Simulation summary

| Formula | Symmetry | System | Functional | Remark | Result |
|---|---|---|---|---|---|
| Sc$_2$AgAl$_2$ | P4/mbm, #127 | Au at the Ag position, site fraction 1/6 | HSEsol | - | D(E) averaged from about 0.4 eV below to about 0.4 eV above E$_F$ 0.491 states/eV per atom |
| Zr$_2$Pd$_9$Ge | P4/mmm, #123 | - | HSE12s | - | D(E) averaged from about 0.4 eV below to about 0.4 eV above E$_F$ 0.179 states/eV per atom |
| BaMgAu$_2$Al$_2$ | P$\bar{3}$m1, #164 | La at the Ba position, site fraction 1/9 | DFT-HSE06 | - | D(E) averaged from about 0.4 eV below to about 0.4 eV above E$_F$ 0.370 states/eV per atom |
| Ta$_2$NbN$_3$ | P6$_3$/mmc, #194 | neutral vacancy on the N sublattice (next to 6 Ta), calculated in a cell of 48 atoms | DFT-PBEsol | - | D(E) averaged from about 0.4 eV below to about 0.4 eV above E$_F$ 0.307 states/eV per atom |
| Zr3MoW | Cmcm | - | DFT-PBEsol | doubtful: it relaxed to a cell whose proportions differ from the given one's by over 8% | D(E) averaged from about 0.4 eV below to about 0.4 eV above E$_F$ 1.421 states/eV per atom; energy relative to the composition-weighted average of Zr$_3$W$_2$ and Zr$_3$Mo$_2$ in their I4/mmm forms 1.964 meV/atom |
| Si2C | I-4m2 | Bi substituting for Si (next to 4 C), 1 in 20 | DFT-PBEsol | - | D(E) averaged from about 0.4 eV below to about 0.4 eV above E$_F$ 0.246 states/eV per atom |
| Mn5Si3-type Y$_5$Si$_3$ | - | Re at the Si position, site fraction 1/12 | DFT-r2SCAN | - | D(E) averaged from about 0.4 eV below to about 0.4 eV above E$_F$ 0.582 states/eV per atom |
| Ti5MoCu2 | I4/mmm | neutral Ti vacancy (next to 2 Cu, 4 Mo and 8 Ti), 32-atom cell | DFT-r2SCAN | - | D(E) averaged from about 0.4 eV below to about 0.4 eV above E$_F$ 1.254 states/eV per atom |
| Co2Rh4Ni5 | P-1 | - | DFT-r2SCAN | - | D(E) averaged from about 0.4 eV below to about 0.4 eV above E$_F$ 1.048 states/eV per atom; degree of spin polarisation around E$_F$ -47.34 %; largest atomic spin magnetic moment 2.170 μB |
| Mg$_2$Pd$_5$Au$_5$ | C2/m, #12 | neutral vacancy on the Au sublattice (next to 2 Au, 4 Mg and 6 Pd), calculated in a cell of 36 atoms | DFT-PBEsol | - | D(E) averaged from about 0.4 eV below to about 0.4 eV above E$_F$ 0.425 states/eV per atom |
| HfPt$_4$Se$_{10}$ | P$\bar{3}$m1, #164 | neutral vacancy on the Se sublattice (site 3 of 5), calculated in a cell of 45 atoms | rVV10 | - | D(E) averaged from about 0.4 eV below to about 0.4 eV above E$_F$ 0.269 states/eV per atom |
| Sn$_2$Si$_4$C$_3$Ge$_3$ | Pm, #6 | - | AM05 | doubtful | D(E) averaged from about 0.4 eV below to about 0.4 eV above E$_F$ 0.238 states/eV per atom |